compound	case	method	remark	number of delocalised holes introduced per dopant
heavily indium-doped Si3Ge (P-4m2) with 12.5% germanium-site substitution (1.5×10²¹ cm⁻³)	non-SOC calculation, ordered alloy host at its undoped r2SCAN lattice constants, periodic neutral impurity array	DFT (r2SCAN)	not checked against measurements	1